First-principles data

At the HSE06 on r²SCAN geometries level, an O atom (bonded to 3 In and 1 Ga; 3.69 Å from the defect) at interstitial H (charge +1; as a hydroxyl; nearest metals Zn at 2.3 Å, Ga at 2.4 Å, In at 2.5 Å, In at 2.8 Å and Zn at 3.0 Å) in amorphous InGaZnO4 (cooled at 3 K/ps) (remark: such values missed their lab check; a learned potential made the glass; includes a lasting rearrangement of the glass; the sign means little, as η is near 1) shows a quadrupole coupling C_Q of ¹⁷O of -2.90 MHz.